Simulation summary

| Crystal | Space group | Case | Functional | Remark | Result |
|---|---|---|---|---|---|
| gaseous P(OMe)2 | - | name: dimethoxophosphorus | G0W0@ωB97X-D3(BJ)//ωB97X-D3(BJ) | not checked against measurements | vertical ionization energy from occupied level 19 (counted from the HOMO, degenerate levels as one) 31.4 eV; vertical ionization energy from occupied level 20 (counted from the HOMO, degenerate levels as one) 32.3 eV |
| subsurface O migration toward the (111) surface of Pt | - | O coverage 4.2 atoms/nm² (2 per cell), most weakly bound atom moving from its most stable subsurface site (depth ≤ 2.15 Å) to its most stable surface site, the rest staying adsorbed | RPBE + harmonic transition-state theory on rescaled rev-vdW-DF2 geometries and vibrations | not checked against measurements | log₁₀(k/s⁻¹) at 200 °C 12.0; log₁₀(k/s⁻¹) at 300 °C 12.2; log₁₀(k/s⁻¹) at 400 °C 12.3 |
| 16-formula-unit cell of α-PbO2-phase TiO2 containing 1 Gd and 1 Ta in place of Ti atoms | - | lowest-energy configuration found, zero stress, space group P1 | HSE06 on r2SCAN+rVV10 geometries | not checked against measurements; the α-PbO2-type cell is partly reconstructed; the α-PbO2-type cell's phonons weren't tested; 4f levels left out | theoretical electronic band gap 4.35 eV |
| Al-for-Mo substitution at the coincidence interface of Ti(0001) on tetragonal MoSi2(110) | - | one solute per 0.71 nm² of interface, lattice-matched at 4:9 surface cells with a 0.1° twist, mismatch strain of 2.8% and 2.5% taken up by Ti | RPBE | the same calculation in r2SCAN missed its lab check; an idealized interface, with no sites tried inside the Ti; the conductor would break within itself first | Rice-Wang change in cleavage work per impurity atom (negative when embrittling), impurity left on the MoSi2 side of the cleaved interface -0.64 eV |
| solid Sm(C4H14NSi2)3(thf)2 (C4H14NSi2 has SMILES C[SiH](C)[N-][SiH](C)C) | - | molecular crystal, space group P21/c, Z = 4 in the primitive cell | rev-vdW-DF2 | - | crystal density 1.319 g cm⁻³; length of the unique-axis lattice vector 16.266 angstrom |
| monoclinic hafnium(IV) oxide | P21/c | pair made of tungsten at the hafnium position and zirconium at the hafnium position, charge state +1, total spin 1/2, approximate point group C1 | PBEsol on HSE06 geometries | - | integrated spin density summed over all Hf sites 0.06 electrons; integrated spin density summed over all O sites 0.25 electrons; integrated spin density summed over all W sites 0.69 electrons; integrated spin density summed over all Zr sites 0.00 electrons |
| thermal ALD of Mo on Mo(111) using MoO2(acac)2 followed by H2 | - | doses: 10 Pa for 2 s then 100 Pa for 10 s, with 5 s purges, acac: acetylacetonate | a mean-field microkinetic model on rev-vdW-DF2 (worse than guessing on published processes) | this model missed its lab check; the precursor already loosens a ligand as it lands; the model has no sink for the precursor's carbon, so any that stays limits growth; no growth of Mo, with solid MoC favoured; that may be false, as this functional puts deposition too far uphill; not yet steady | net number of Mo atoms deposited per unit area per cycle at 300 °C 0.00 atoms/nm² |
| diamond (carbon) | - | lithium at a substitutional site, charge +1, spin 1, about C3v symmetry, nucleus: C with 4 C at 1.52 to 1.56 Å and 1 Li at 2.06 Å, 1.52 Å from the atom with the most spin, mean of 3 alike | r2SCAN on HSE06 geometries | may be spin-contaminated | spin density integrated over the atom's Voronoi cell 0.004 electrons |